| Crystal | Case | Method | Remark | Smallest-magnitude ¹¹⁹Sn A-tensor principal component [MHz] | ¹¹⁹Sn HFC tensor principal value (second largest in magnitude) [MHz] | Largest-magnitude ¹¹⁹Sn A-tensor principal component [MHz] |
|---|---|---|---|---|---|---|
| tetragonal rutile SnO2 | Ga_Sn-H_i pair, charge +1, spin 1/2, about C1 symmetry, nucleus: Sn with 6 O at 2.00 to 2.18 Å, 2.18 Å from the atom with the most spin | HSE06 hybrid DFT | the isotropic part lacks core polarization | 107 | 110 | 123 |